Simulation summary

| crystal | space group | case | functional | remark | result |
|---|---|---|---|---|---|
| amorphous InGaZnO4 of low density (5.24 g/cm³) | - | In atom (bonded to 4 O; 3.37 Å from the defect) at interstitial H (charge -1; as H on metal; nearest metals Zn at 1.7 Å, Zn at 1.8 Å, In at 3.1 Å, In at 3.4 Å and Zn at 3.7 Å) | DFT-r2SCAN | such values missed their lab check, which had only other elements; a learned potential made the glass; the structure isn't a minimum in HSE06; usually not the lowest form at this charge; includes a lasting rearrangement of the glass | quadrupole coupling C_Q of ¹¹⁵In -331 MHz; field-gradient asymmetry η 0.58 |
| WSi<sub>2</sub> | No. 139 | O interstitial | PBEsol + defect scattering theory | not checked against measurements; only the initial slope, as a whole at.% may add far less | residual resistivity in the dilute limit (averaged over directions) 34.1 μΩ cm per at.% |
| hydroxylated monoclinic ZrO2(-111), with 4.5 bridging OH per nm² | - | reaction O-H* + MoCl5 → O-MoCl4* + HCl at a full inhibitor layer of butylphosphonic acid (bound by BuPO3H2 + OH* → PC4H10O3* + H2O; 4.5 per nm²), less one molecule per cell,, 1.33 nm² cell | HSE06-D3(BJ)//r²SCAN+rVV10 | not checked against measurements; a surface atom is drawn up, over an unknown barrier; other bonds change too; the reference layer relaxed to a lower form; the separated products may be too high | reaction energy (from the separated reactants to the separated products) -1.44 eV |
| monoclinic (P21/c) ZrO2 with Se on 6.25% of the anion sites | - | no external stress, supercell composition Zr<sub>32</sub>O<sub>60</sub>Se<sub>4</sub> | DFT-r2SCAN | - | mean static permittivity (at fixed strain) 24.2; lowest principal static permittivity (at fixed strain) 19.5; middle principal static permittivity (at fixed strain) 26.4; highest principal static permittivity (at fixed strain) 26.9 |
| TiAl<sub>3</sub> | No. 139 | Pt dopant on a Ti site | PBEsol on r²SCAN geometries | not checked against measurements | solution energy (against bulk Pt and bulk Ti) 0.15 eV |
| surface reaction AlHF_ads → AlH_ads + F_ads on CoAl(110), Al/Co termination | - | - | harmonic transition-state theory on rev-vdW-DF2 | this method missed its lab check on barriers | log10 of the forward rate constant in s⁻¹ (200 °C) -3.5; log10 of the forward rate constant in s⁻¹ (300 °C) -0.7; log10 of the forward rate constant in s⁻¹ (400 °C) 1.3; log10 of the backward rate constant in s⁻¹ (300 °C, per site at unit coverages) 12.0 |
| adsorbed layer of F atoms on Ni/Si-terminated NiSi(111) | - | in-plane cell area 1.16 nm² | optB88-vdW//rev-vdW-DF2 | not checked against measurements; the surface itself rearranges; at best metastable in rev-vdW-DF2; lies above a mixture of thinner and denser layers in rev-vdW-DF2; may be far too high, as forms that rebuild the surface were set aside | mean formation energy per adsorbate (13.0 per nm², against F2(g)) -3.79 eV |
| Cl-terminated Si<sub>0.5</sub>Ge<sub>0.5</sub>(100)-(2×1) surface with one Cl per dimer atom | - | etch step (*Ge)2GeCl2 + Cl2(g) → (*Ge)GeCl3 + *GeCl (Cl2 breaking the Ge-Ge back bond; once the site has reacted with 1 Cl2), at a site where one Ge atom starts bonded to Cl at 2.14, Cl at 2.25, Ge at 2.43, Ge at 2.53 Å, 1.22 nm² cell | transition-state theory on ωB97M-V//r²SCAN+rVV10 with a CCSD(T) cluster correction | r2SCAN+rVV10 missed its lab check on barriers; a lower path may exist; includes the strain of a crowded layer; one random arrangement of the alloy | log10 of the rate of crossing the barrier in s⁻¹ (from the gas at 1 Torr, per free site, 25 °C) -3.5; log10 of the rate of crossing the barrier in s⁻¹ (from the gas at 1 Torr, per free site, 250 °C) -0.9; log10 of the rate of crossing the barrier in s⁻¹ (from the gas at 1 Torr, per free site, 600 °C) 0.6; log10 of the rate constant of crossing the barrier in s⁻¹ (from the adsorbed state, 25 °C) 3.4; log10 of the rate constant of crossing the barrier in s⁻¹ (from the adsorbed state, 250 °C) 6.9 |
| interstitial H near the interface of monoclinic HfO2(001) on amorphous SiO2 | - | 3.4 Å into the amorphous SiO2 from interface 2, bonded to 1 O at charge +1, bonded to 1 Si at charge -1 | DFT-r2SCAN | one site in one model; its depth differs with its charge; the same calculation in HSE06 missed its lab check | effective correlation energy U (charge 0) -2.82 eV |
| bare tungsten(110) | - | inhibitor layer of tris(dimethylamino)(methyl)silane (bound by SiMe(NMe2)3 → SiC5H15N2* + C2H6N*), A = 1.48 nm² per cell | r²SCAN+rVV10 | this method missed its lab check on layers' densities and losses | saturation coverage (until sites run out or further molecules gain over 1.7 eV less than the first) 1.3 molecules per nm² |
| CH2CHCCH adsorbed on Ru(10-15) | - | - | RPBE//rev-vdW-DF2 | the same calculation in rev-vdW-DF2 missed its lab check on binding energies | harmonic free energy of adsorption at 10 Pa (200 °C) -1.39 eV; harmonic free energy of adsorption at 10 Pa (300 °C) -1.09 eV; harmonic free energy of adsorption at 10 Pa (400 °C) -0.79 eV |
| wurtzite GaN with Er on 8.33% of the cation sites | - | stress-free, one quasi-random Ga44Er4N48 cell | DFT-HSE06 | not checked against measurements | static permittivity perpendicular to c (at fixed strain) 9.67; static permittivity along c (at fixed strain) 11.09 |